First-principles data

- Mg2Ag4SnGeSe8 (C2): HSE06 (remark: doubtful: it includes the strain energy of another functional's geometry) enthalpy of mixing ΔH_mix from the I-4 end members MgAg₂GeSe₄ and MgAg₂SnSe₄ 2.515 meV/atom